Crystal, Space group, Case, Functional, Remark, Result
As₂S₃, -, "two-dimensional (2D) nanosheet, uniaxially strained in-plane by -2%, normal to a shortest lattice vector", PET-MAD-S 1.6 (machine-learned potential), doubtful: it relaxed to a cell whose proportions differ from the given one's by over 8%, E_strained − E_unstrained 0.747 meV/atom; uniaxial stress (tension positive) -0.234 N/m
AuCuMn₂Sb₂, "Cm, #8", uniaxial strain ∥ [001]: -0.5%, MACE-MPA-0 (machine-learned potential), -, E_strained − E_unstrained 0.083 meV/atom; applied uniaxial stress (σ > 0 for tension) -0.257 GPa
Ga₂AlAs₃, "I-4m2, #119", under biaxial strain of +1% in the (001) plane, GFN1-xTB (tight binding), -, E_strained − E_unstrained 1.137 meV/atom; mean in-plane stress (negative in compression) 0.757 GPa
PtNi₃Cu₂Al₄, "P3m1, #156", +1% biaxial (10-10) strain at constant perpendicular cell length, PET-OMat-S (machine-learned potential), -, E_strained − E_unstrained 2.654 meV/atom; mean in-plane stress (negative in compression) 2.966 GPa
TaSiAs, "P4/nmm, #129", +1% biaxial (001) strain at constant perpendicular cell length, PET-OMAD-S (machine-learned potential), -, E_strained − E_unstrained 3.511 meV/atom; mean in-plane stress (negative in compression) 3.450 GPa
rock-salt TiC, "Fm-3m, #225", uniaxial strain ∥ [001]: -2%, MACE-MPA-0 (machine-learned potential), -, E_strained − E_unstrained 7.769 meV/atom; applied uniaxial stress (σ > 0 for tension) -12.63 GPa
GaAl₂PAs₂, "P3m1, #156", uniaxial strain ∥ [0001]: +1%, GGA-PBEsol, -, E_strained − E_unstrained 0.864 meV/atom; applied uniaxial stress (σ > 0 for tension) 1.333 GPa
MgCdSn₂P₄, "I-4, #82", under biaxial strain of +2% in the (001) plane, PET-OMat-S (machine-learned potential), -, E_strained − E_unstrained 4.582 meV/atom; mean in-plane stress (negative in compression) 1.383 GPa